Calculated properties

Within optB88-vdW//rev-vdW-DF2, the reaction Si2H6* → 2 SiH3* on Rh(111) precovered with 6.0 Cl per nm² (1.01 nm² cell) (remark: the same calculation in rev-vdW-DF2 missed its lab check on clean surfaces' barriers; it may split as it lands; the path may rise further; only an estimate, as no saddle converged; further bonds break past the saddle) is found to have an intrinsic activation energy of the surface step, from the adsorbed reactant of 0.01 eV.

The reaction O-H* + HfCp2Cl2 → O-Hf(C5H5)2Cl* + HCl (HfCp2Cl2 = dichlorobis(cyclopentadienyl)hafnium) at a full inhibitor layer of acetic acid (bound by AcOH + OH* → C2H3O2* + H2O; 6.7 per nm²), less one molecule per cell, on amorphous HfO2 with 6.7 OH per nm² (1.19 nm² cell) was studied in r²SCAN+rVV10 (remark: not checked against measurements; a surface atom is drawn up, over an unknown barrier; one patch of a glass that a learned potential made), where its reaction energy with the products still adsorbed, referenced to the separated reactants equals 0.09 eV and its ΔE_r for non-interacting reactants going to non-interacting products equals 0.37 eV.

The reaction Ru(tmm)(CO)3 → Ru(tmm)(CO)2* + CO (Ru(tmm)(CO)3 = tricarbonyl(trimethylenemethane)ruthenium) at a full inhibitor layer of (dimethylamino)dimethyl(3,3,3-trifluoropropyl)silane (bound by SiMe2(C2H4CF3)(NMe2) + H* → SiC5H10F3* + C2H7N; 0.7 per nm²) on methylated a-SiO2 (SiOCH model) with 2.8 Si-CH3 and 1.4 OH per nm² (1.45 nm² supercell) was studied in rev-vdW-DF2//r²SCAN+rVV10 (remark: not checked against measurements; one patch of a glass that a learned potential made; the slab may have a lower form), where its apparent activation energy relative to the separated reactants equals 1.45 eV, its reaction barrier from the adsorbed state equals 1.98 eV, its E_TS(inhibited) − E_TS(uninhibited), each at its best site equals 0.24 eV, its reaction energy with the products still adsorbed, referenced to the separated reactants equals 1.45 eV and its ΔE_r for non-interacting reactants going to non-interacting products equals 1.55 eV.

Within HSE06 on r²SCAN+rVV10 geometries, wz-GaN with a cation-site Sc concentration of 50% ((0001) film, in-plane biaxial strain +3%, a single quasi-random Ga24Sc24N48 configuration, best (lowest) unconstrained path found for reversing P in 48 f.u.) (remark: not checked against measurements) is found to have an energy barrier for polarization reversal of 32.8 meV per formula unit.

Within GGA-PBEsol, Si_Ru at the Σ3 (112)[1-10] STGB in CsCl-type RuAl (Γ = 1/0.87 atoms/nm²) (remark: not checked against measurements) is found to have an energy change on moving the solute from a substitutional site in bulk RuAl to the most stable segregation site of -0.89 eV.

Within HSE, the point defect Ta_Ga in GaAs is found to have a ZPL energy for electron capture by the +1 charge state of 0.80 eV, a relaxation energy E_rel (electron capture, initial charge +1) of 0.11 eV, an average vibrational quantum for electron capture by a centre of charge +1 of 26 meV, a lower limit on the Huang–Rhys factor for electron capture by a center of charge +1 of 4.2, a classical electron capture barrier ΔE_b (initial charge +1) of 1.09 eV and a luminescence band maximum for radiative capture of an electron by the defect with charge +1 of 0.69 eV.

A lattice N atom given an initial recoil energy in Si2N2O (sinoite-type, a > b > c, coordinated by 3 Si, 200-atom cell, T = 0 K, initial velocity along [0.34 0.45 -1], 51° from a bond vector toward a neighbor, aimed to miss the Si atom 1.1 Å ahead by 1.3 Å, one run at a recoil energy of 17.2 eV) was studied in r²SCAN molecular dynamics, where its PE at 26.46 fs, referenced to the perfect lattice equals 13.09 eV, its PE at 40.92 fs, referenced to the perfect lattice equals 15.00 eV, its PE at 58.09 fs, referenced to the perfect lattice equals 14.37 eV, its PE at 89.67 fs, referenced to the perfect lattice equals 13.61 eV, its PE at 130.79 fs, referenced to the perfect lattice equals 13.35 eV and its PE at 196.26 fs, referenced to the perfect lattice equals 12.84 eV.

Within r²SCAN+rVV10, a free-standing (101) film of 5 cation layers cut from tetragonal (P42/nmc) ZrO2 (indexed on a 3.6 × 3.6 × 5.2 Å cell, 2×1 cell, bare) (remark: the same calculation in HSE06 missed its lab check; the k-mesh can miss a band edge) is found to have an E_vac − E_VBM(bulk) averaged over both surfaces of 7.58 eV.

Within harmonic transition-state theory on RPBE//rev-vdW-DF2, the reaction SiH(CH3)3* → SiH(CH3)2* + CH3* on Ir(111) (remark: it probably has a faster way to split) is found to have a log10 k_b (s⁻¹ per site, unit coverages) at 300 °C of -4.0 and a reactive sticking coefficient at 300 °C (log10) of -18.7.

H2O(ads) → OH(ads) + H(ads) on acetylacetonate-covered Ru(10-15) (1.8 ligands/nm²) (1.69 nm² cell, acac: acetylacetonate) was studied in RPBE//rev-vdW-DF2 (remark: the barrier may be far too high, as the path may not begin at the reactant's lowest pose; any barrier to entering the layer is left out), where its transition-state energy relative to the gas-phase reactant equals 0.53 eV.

an extra Zn atom in amorphous Si4O5N2 (charge +1, Fermi level at mid-gap, mean over cells' lowest sites) was studied in HSE06 on r²SCAN geometries (remark: not checked against measurements; a learned potential made the glass; charge or spin leaves the guest in some cells), where its solution energy relative to an isolated Zn atom equals 0.04 eV.

Within ωB97M-V//r²SCAN+rVV10, the reaction O-H* + HfCl4 → O-HfCl3* + HCl (first ligand exchange) on hydroxylated In2O3 (bixbyite) (111), 3.4 bridging OH/nm^2 (1.78 nm² surface cell) (remark: r2SCAN+rVV10 missed its lab check on barriers; other bonds change too; the saddle may be that of another motion) is found to have a backward barrier from the adsorbed products of 0.07 eV and an overall energy barrier including desorption (largest rise from any state to a later one) of 1.80 eV.